Computed values

crystal  symmetry  case  method  remark  result
orthorhombic perovskite strontium zirconate  Pnma  for T = 300 K  r²SCAN  -  3rd-order/2nd-order force ratio in percent for thermal displacements with classical statistics 14; % of heat-carrying phonon scattering from 4ph processes 11; coherence contribution to lattice thermal conductivity in percent 15
Mg3Hf2ZrN6  C2/m  at 300 K  r²SCAN  -  phonon thermal conductivity along the a axis 15 W/(m·K); lattice thermal conductivity κ_l in the b direction 13 W/(m·K); κ_L along c 10 W/(m·K)
rock-salt PbSe  Fm-3m  -  r2SCAN with spin–orbit coupling  The undoped crystal's own electrons and holes change the coefficient by 10 μV/K or more up to 10¹⁸ per cm³ at 300 K, up to 10¹⁹ at 600 K and up to 10²⁰ at 900 K, and the second set's often at heavier doping and lower temperature too. Those values hang on the gap, and on giving electrons and holes the same relaxation time. r2SCAN usually makes a gap too narrow. HSE06 gives these bands a gap of 0.14 eV  relaxation-time-normalized electrical conductivity of the undoped crystal at 300 K 0.31 ×10¹⁸ per Ω m s; relaxation-time-normalized electrical conductivity of the undoped crystal at 600 K 1.4 ×10¹⁸ per Ω m s; relaxation-time-normalized electrical conductivity of the undoped crystal at 900 K 3.7 ×10¹⁸ per Ω m s
luzonite-type In3GaAs4  P-43m  -  r2SCAN+rVV10  -  specific heat (300 K) 0.266 kJ/(kg K)
Al2CrS4  P-1  for T = 300 K  r²SCAN  -  phonon thermal conductivity along the a axis 3.4 W/(m·K); lattice thermal conductivity κ_l in the b direction 3.3 W/(m·K); κ_L along c 2.8 W/(m·K)
BaO7Si2Zr  P2_1/c  for T = 600 K  r²SCAN  -  upper cut-off frequency enclosing 50% of the integrated spectral thermal conductivity κ(ω) for 100 nm grains 55 cm-1; upper cut-off frequency enclosing 90% of the integrated spectral thermal conductivity κ(ω) for 100 nm grains 249 cm-1
KNdS4Si  P2_1  -  HSE06  -  ε_∞ 4.27; index of refraction 2.07; birefringence magnitude 0.241; electronic zero-frequency reflectivity R(0) 0.121; electronic polarizability 21.8 Å³ per formula unit
chalcopyrite As2GaIn  -  free holes  r2SCAN with spin–orbit coupling  The undoped crystal's own electrons and holes change the coefficient by 10 μV/K or more up to 10¹⁸ per cm³ at 600 K and up to 10¹⁹ at 900 K, and the second set's often at heavier doping and lower temperature too. Those values, of which some even have their sign reversed, hang on the gap, and on giving electrons and holes the same relaxation time. r2SCAN usually makes a gap too narrow. HSE06 gives these bands a gap of 0.80 eV  largest ratio of power factor to scattering time at 300 K 8.1 ×10¹⁰ W/(m K² s); largest ratio of power factor to scattering time at 600 K 29 ×10¹⁰ W/(m K² s); largest ratio of power factor to scattering time at 900 K 57 ×10¹⁰ W/(m K² s)
W3MoS8  P-6m2  -  r²SCAN  -  powder SHG coefficient 3.47 pm/V; largest nonlinear optical coefficient d with fundamental and second harmonic polarised in the same direction 5.02 pm/V; Miller δ 0.004 pm/V
CaMnRuO6  P312  -  r2SCAN+U  -  vibrational free energy at 50 K 68 meV per atom; vibrational free energy at 100 K 66 meV per atom; vibrational free energy at 200 K 58 meV per atom; vibrational free energy at 298 K 42 meV per atom; vibrational free energy at 600 K -41 meV per atom; vibrational free energy at 1000 K -207 meV per atom
Ca2S5ZnZr  Cmc2_1  -  r²SCAN  -  effective e_33 along the optimum direction 0.48 C/m2; piezoelectric coefficient d_33 maximized over crystal orientation 8.4 pC/N; highest shear-mode piezoelectric charge coefficient 5.7 pC/N; unsigned hydrostatic piezo coefficient d_h 11.2 pC/N; longitudinal g_max 45.6 mV m/N; maximum k_t² 2.7 %
Ge3Si13  P1  free holes  HSE06 with spin–orbit coupling  -  largest ratio of power factor to scattering time at 300 K 14 ×10¹⁰ W/(m K² s); largest ratio of power factor to scattering time at 600 K 36 ×10¹⁰ W/(m K² s); largest ratio of power factor to scattering time at 900 K 59 ×10¹⁰ W/(m K² s)
SnTe4Y4  C2/m  -  r2SCAN with spin–orbit coupling  The undoped crystal's own electrons and holes change the coefficient by 10 μV/K or more up to 10²⁰ per cm³ at 300 K, up to 10²⁰ at 600 K and up to 10²⁰ at 900 K, and the second set's often at heavier doping and lower temperature too. Those values, of which some even have their sign reversed, hang on the overlap, and on giving electrons and holes the same relaxation time. r2SCAN can close a real gap. HSE06 gives these bands no gap  intrinsic thermopower at 300 K -33 μV K⁻¹; intrinsic thermopower at 600 K -46 μV K⁻¹; intrinsic thermopower at 900 K -51 μV K⁻¹
AgBiSeS  P63mc  -  r2SCAN and r2SCAN+rVV10  -  maximum Pockels coefficient r_max 3.89 pm/V; largest product of the cubed refractive index and the Pockels coefficient 156 pm/V; largest n³r divided by the dielectric constant along the field 3.21 pm/V
ZrS2  R-3m  at 300 K  r2SCAN+rVV10  -  upper cut-off frequency enclosing 50% of the integrated spectral thermal conductivity κ(ω) for 100 nm grains 85 cm-1; upper cut-off frequency enclosing 90% of the integrated spectral thermal conductivity κ(ω) for 100 nm grains 163 cm-1
CrO8P2Sr  C2/m  -  r2SCAN+U  -  volume 12.4 Å³/atom